Within optB88-vdW//rev-vdW-DF2, Ir(CH$_{2}$CHCH)(CO)$_{3}$(ads) → Ir(CO)$_{3}$(ads) + CH$_{2}$CHCH(ads) on mixed-terminated (Al/Ir) IrAl(110) (remark: this method puts whole depositions too far uphill) is found to have a reaction energy (each species adsorbed separately) of -0.34 eV. Measurements on InAs (F-43m) find a defect level below the conduction band of 160 meV (for Cr, donor). Cr$_{In}$ in indium arsenide was studied in HSE06 hybrid DFT (remark: spin-orbit coupling matters here, and is left out; less sure for a partly filled d or f shell; a charge may not be stable; this method missed its lab check), where its transition level above valence band (+1/0) equals 0.03 eV and its transition level below conduction band (+1/0) equals 0.40 eV. The reaction P=O + HF → P(F)-OH of one molecule with one P=O bond in P-doped amorphous SiO2 (PSG) with eight Si atoms for every P atom (simulation cell Si$_{32}$P$_{4}$O$_{74}$) (at one 1.46 Å bond picked for a low transition state, with the attacked P bonded to 4 O, and the double bond's O to 1 P) was studied in r²SCAN+rVV10 (remark: barely checked against measurements; the glass is a bond-switching model; other bonds change too; probably about 0.2 eV too low, to judge by coupled cluster on molecules; the highest of 2 saddles), where its transition-state energy (relative to the free gas and the empty glass) equals 0.00 eV and its activation barrier (from the molecule's lowest state beside the bond) equals 0.65 eV. The 18 O atoms (those within 4 Å of the defect) at an O vacancy holding two H (charge 0; as two H on metals; the missing O was bonded to 2 In and 2 Zn; nearest metals In at 2.1 Å, Zn at 2.2 Å, Zn at 2.3 Å, In at 2.3 Å and Zn at 3.3 Å) in indium zinc oxide (amorphous, 2 In per 1 Zn) was studied in r2SCAN meta-GGA (remark: not checked against measurements; a learned potential made the glass), where its mean initial-state O 1s binding-energy shift (relative to the same atoms without the defect) equals 0.02 eV. gaseous AlMe(PH3) (name: methyl(phosphine)aluminium) was studied in r²SCAN-D4//ωB97X-D3(BJ) (remark: not checked against measurements), where its vertical ionization energy equals 6.85 eV and its adiabatic ionization energy equals 6.36 eV. Within RPBE//r²SCAN+rVV10, the reaction OH* + N2H4 → NHNH2* + H2O (surface group's replacement) on a-InGaZnO$_{4}$ surface with an areal OH density of 6.9 × 10¹⁴ cm⁻² (1.16 nm² cell) (remark: not checked against measurements; a higher saddle may lie on the way; one patch of a glass that a learned potential made; the barrier may be largely the molecule's release from another site) is found to have an activation barrier (from the adsorbed state) of 0.87 eV, a transition-state energy (relative to the separated reactants) of 0.69 eV, a reverse barrier (from the adsorbed products) of 0.78 eV and an overall barrier (largest rise from any state to a later one, desorption included) of 0.87 eV. Within LDA + Kubo-Greenwood on PBEsol geometries, randomly distributed O interstitials in Al$_{3}$Ni$_{2}$ (P-3m1) (3.0 per 100 lattice sites, begun on the site that a DFT search chose, atoms at rest, averaged over directions) (remark: not checked against measurements; the interstitials may not be on their most stable site; another site could change it twofold or more; many interstitials left their starting site) is found to have a residual resistivity of 48.7 μΩ cm and a residual resistivity per defect concentration of 16 μΩ cm per % of sites. A Hf atom (bonded to 5 O at 1.93 to 2.13 Å; 2.6 Å from the defect's centre; 2.2 Å into the amorphous HfO2 from the interface) at an O vacancy (charge +2; 2.1 Å into the amorphous HfO2 from the interface) in a stack of amorphous HfO2 on monolayer MoS2 was studied in HSE06 ΔSCF on HSE06+D3(BJ) geometries (remark: atoms' shifts narrowly missed their lab check; one small model of the interface; the frozen core made Hf's shifts 21% too large in test molecules), where its core-level Hf 4f binding-energy shift (relative to the mean line inside the amorphous HfO2 without the defect) equals 0.22 eV.